Computed values

crystal  symmetry  theory  density of states within about 0.4 eV of the Fermi level [states/eV per atom]  spin polarisation near the Fermi level [%]  largest spin moment on one atom [μB]  energy of mixing from MnCo2Pb and MnCo2Sb in the Fm-3m structure [meV/atom]
manganese cobalt lead antimonide (Mn4Co8PbSb3)  #221  r²SCAN  0.274  63.00  3.629  -9.159